Calculated properties

Formula; Space group; System; Method; Remark; Workfunction [eV]
(001)-oriented Mg5In6Al surface; Immm; 13.6 Å film; DFT (PBEsol); -; 3.95
(101)-oriented Ba2La4As3N2 surface; I4/mmm; 9.5 Å film; HSE06 hybrid DFT; -; 2.22
(101)-oriented WGe2 surface; I4/mmm; 15.3 Å film; HSEsol; -; 4.99
CV2; -; slab cut parallel to the (110) plane, about 7 Å thick; DFT (PBEsol); -; 3.19
Ti6CBi2; I4/mmm; (101) surface, 19.4 Å film; HSE06 hybrid DFT; -; 3.98
BaInP; -; slab cut parallel to the (100) plane, about 8 Å thick (on the ordered crystal's own axes), with Ca for the outermost Ba; BEEF-vdW; doubtful; 4.14
(10-10)-oriented Ba2SrAu6 surface; P6/mmm; 14.3 Å film; WC; -; 2.95
(110)-oriented MgLaYAg surface; P4mm; 5.3 Å film; DFT (PBEsol); -; 3.62
(110)-oriented Ta5W surface; P4/mmm; 9.2 Å film; r²SCAN+SOC; -; 4.86
Ta5Nb2Ni6; -; slab cut parallel to the (10-11) plane, about 8 Å thick (on the ordered crystal's own axes); r2SCAN meta-GGA; -; 4.32
(110)-oriented Ta3NbMo2 surface; P4/mmm; 4.5 Å film; HSE06 hybrid DFT; -; 4.57
(10-10)-oriented YbCuBi surface; P63mc; 7.9 Å film; v2-sregTM; -; 4.08
tetragonal GeP; I4mm; (110) surface, 7.5 Å film; r²SCAN+D3(BJ); -; 4.66
(001)-oriented Sc3Se2S2 surface; C2/m; 6.4 Å film; DFT-LDA; -; 4.56
(110)-oriented Ta2NbRu surface; Fm-3m; 9.0 Å film; r²SCAN+SOC; -; 4.55
(101)-oriented VMo4GeSi2 surface; I4/mcm; 8.6 Å film; DFT (PBEsol); -; 4.40
(001)-oriented Mg6Sn5Bi surface; Immm; 14.5 Å film; r²SCAN+D3(BJ); doubtful: the cells may differ in a second way, such as a distortion that only some of them made, so their differences needn't come from the stated change; 3.81
(10-11)-oriented Mg2YAs2 surface; P-3m1; 13.1 Å film; HSE06 hybrid DFT; -; 2.33
BaMnRhP2; I-4m2; (100) surface, 7.8 Å film; HSE06 hybrid DFT; doubtful; 3.53
Cu3Sn; -; slab cut parallel to the (111) plane, about 9 Å thick; TM; -; 4.65
(100)-oriented α-VIr surface; -; 11.5 Å film; r²SCAN+SOC; -; 4.63
(100)-oriented UCu2Ge2 surface; I4/mmm; 7.9 Å film; PBEsol+SOC; -; 4.16
Ti3Zn2O; -; slab cut parallel to the (001) plane, about 8 Å thick (on the ordered crystal's own axes), with Cr for the outermost Ti; DFT (PBEsol); -; 4.08
(001)-oriented TiPd4Ni3Ge4 surface; P-42m; 12.8 Å film; DFT (PBEsol); -; 4.68